* LiY4Se5 (I4/m): DFT (r2SCAN) mean Bader charge on lithium atoms 0.91 e, mean Bader charge on yttrium atoms 1.75 e, mean Bader charge on selenium atoms -1.58 e
* La₃Rh₄As₄ (Immm): DFT (r2SCAN) mean Bader charge on lanthanum atoms 1.59 e, mean Bader charge on rhodium atoms -0.59 e, mean Bader charge on arsenic atoms -0.60 e
* Ba₂InAsS₅ (Cmc2₁): r²SCAN+rVV10 mean Bader charge on barium atoms 1.49 e, mean Bader charge on indium atoms 1.31 e, mean Bader charge on arsenic atoms 0.90 e, mean Bader charge on sulfur atoms -1.04 e
* Ag₃PTe₄ (Pmn2₁): r²SCAN+rVV10 mean Bader charge on silver atoms 0.14 e, mean Bader charge on phosphorus atoms -0.19 e, mean Bader charge on tellurium atoms -0.06 e
* CsFeIrO₆ (P312): r²SCAN+U mean Bader charge on cesium atoms 0.94 e, mean Bader charge on iron atoms 1.93 e, mean Bader charge on iridium atoms 2.50 e, mean Bader charge on oxygen atoms -0.90 e
* Ag5ZnAl6 (Cmmm): DFT (r2SCAN) mean Bader charge on silver atoms -0.71 e, mean Bader charge on zinc atoms -0.23 e, mean Bader charge on aluminum atoms 0.63 e
* Li₃Zn(CO₃)(PO₄) (P2₁): DFT (r2SCAN) mean Bader charge on lithium atoms 0.91 e, mean Bader charge on zinc atoms 1.41 e, mean Bader charge on carbon atoms 2.36 e, mean Bader charge on phosphorus atoms 3.87 e, mean Bader charge on oxygen atoms -1.48 e
* PtGe (C2/m): DFT (r2SCAN) mean Bader charge on platinum atoms -0.69 e, mean Bader charge on germanium atoms 0.69 e
* Mg₄AuGa (P4/mmm): DFT (r2SCAN) mean Bader charge on magnesium atoms 1.46 e, mean Bader charge on gold atoms -3.01 e, mean Bader charge on gallium atoms -2.84 e
* C₂₄H₃₄Cl₂N₄NiO₄P₂S₄ (P-1): r²SCAN+rVV10 mean Bader charge on sulfur atoms -0.59 e, mean Bader charge on chlorine atoms -0.27 e
* HfCoAl₃ (Pnma): DFT (r2SCAN) mean Bader charge on hafnium atoms 1.24 e, mean Bader charge on cobalt atoms -4.36 e, mean Bader charge on aluminum atoms 1.04 e
* RbK3Na2Cl6 (C2/m): r²SCAN+rVV10 mean Bader charge on rubidium atoms 0.83 e, mean Bader charge on potassium atoms 0.85 e, mean Bader charge on sodium atoms 0.89 e, mean Bader charge on chlorine atoms -0.86 e
* PtB (P-3m1): DFT (r2SCAN) mean Bader charge on platinum atoms -0.53 e, mean Bader charge on boron atoms 0.53 e
* C₁₀H₁₁BrN₃O₃Re (P-1): r²SCAN+rVV10 mean Bader charge on rhenium atoms 1.52 e, mean Bader charge on carbon atoms 0.47 e, mean Bader charge on oxygen atoms -1.21 e, mean Bader charge on nitrogen atoms -1.04 e, mean Bader charge on hydrogen atoms 0.11 e, mean Bader charge on bromine atoms -0.62 e
* TlPbCuAs2S5 (P-1): DFT (r2SCAN) mean Bader charge on thallium atoms 0.66 e, mean Bader charge on lead atoms 1.11 e, mean Bader charge on copper atoms 0.51 e, mean Bader charge on arsenic atoms 0.80 e, mean Bader charge on sulfur atoms -0.78 e
* Cs₂InGaS₄ (Fddd): r²SCAN+rVV10 mean Bader charge on cesium atoms 0.84 e, mean Bader charge on indium atoms 1.26 e, mean Bader charge on gallium atoms 1.28 e, mean Bader charge on sulfur atoms -1.05 e
* Th₂ScAl₃ (P6₃/mmc): DFT (r2SCAN) mean Bader charge on thorium atoms 0.78 e, mean Bader charge on scandium atoms 1.23 e, mean Bader charge on aluminum atoms -0.93 e
* LiBiAs2O7 (C2): DFT (r2SCAN) mean Bader charge on lithium atoms 0.92 e, mean Bader charge on bismuth atoms 2.10 e, mean Bader charge on arsenic atoms 2.84 e, mean Bader charge on oxygen atoms -1.24 e
* BaCa₃Si₁₀O₆N₁₂ (P1): DFT (r2SCAN) mean Bader charge on barium atoms 1.58 e, mean Bader charge on calcium atoms 1.60 e, mean Bader charge on silicon atoms 3.21 e, mean Bader charge on oxygen atoms -1.62 e, mean Bader charge on nitrogen atoms -2.40 e
* Ca₅Rh₂Zn₅ (C2/m): DFT (r2SCAN) mean Bader charge on calcium atoms 1.34 e, mean Bader charge on rhodium atoms -1.47 e, mean Bader charge on zinc atoms -0.75 e
* Ho2Ni12As7 (P-6): DFT (r2SCAN) mean Bader charge on holmium atoms 1.64 e, mean Bader charge on nickel atoms 0.04 e, mean Bader charge on arsenic atoms -0.53 e
* Ti₂S₃ (C2/m): DFT (r2SCAN) mean Bader charge on titanium atoms 1.72 e, mean Bader charge on sulfur atoms -1.15 e
* CaYAuIn (P4mm): DFT (r2SCAN) mean Bader charge on calcium atoms 1.35 e, mean Bader charge on yttrium atoms 1.62 e, mean Bader charge on gold atoms -1.69 e, mean Bader charge on indium atoms -1.29 e
* La5CuIn4 (P4/mmm): DFT (r2SCAN) mean Bader charge on lanthanum atoms 1.17 e, mean Bader charge on copper atoms -1.21 e, mean Bader charge on indium atoms -1.16 e
* MgCo₄(P₂O₇)₄ (P1): r²SCAN+U mean Bader charge on magnesium atoms 1.80 e, mean Bader charge on cobalt atoms 1.87 e, mean Bader charge on phosphorus atoms 3.88 e, mean Bader charge on oxygen atoms -1.44 e
* Cs₂TaI₄Br₂ (C2/m): r²SCAN+rVV10 mean Bader charge on cesium atoms 0.83 e, mean Bader charge on tantalum atoms 1.86 e, mean Bader charge on iodine atoms -0.58 e, mean Bader charge on bromine atoms -0.60 e
* La₃Mg₇Cu₄ (C2/m): DFT (r2SCAN) mean Bader charge on lanthanum atoms 1.15 e, mean Bader charge on magnesium atoms 1.04 e, mean Bader charge on copper atoms -2.69 e
* Ca₄Pd₇Au₆ (Im-3m): DFT (r2SCAN) mean Bader charge on calcium atoms 1.43 e, mean Bader charge on palladium atoms -0.31 e, mean Bader charge on gold atoms -0.59 e
* Cs₃Pb₂PaSe₆ (C2/m): r²SCAN+rVV10 mean Bader charge on cesium atoms 0.77 e, mean Bader charge on lead atoms 0.97 e, mean Bader charge on protactinium atoms 2.17 e, mean Bader charge on selenium atoms -1.07 e
* antiperovskite Sc3InB (Pm-3m): DFT (r2SCAN) mean Bader charge on scandium atoms 1.52 e, mean Bader charge on indium atoms -2.05 e, mean Bader charge on boron atoms -2.49 e
* Cr₂O₃ (Ia-3): r²SCAN+U mean Bader charge on chromium atoms 1.87 e, mean Bader charge on oxygen atoms -1.24 e
* Cs₂PdH₄ (P4₂/mnm): r²SCAN+rVV10 mean Bader charge on cesium atoms 0.80 e, mean Bader charge on palladium atoms -0.08 e, mean Bader charge on hydrogen atoms -0.38 e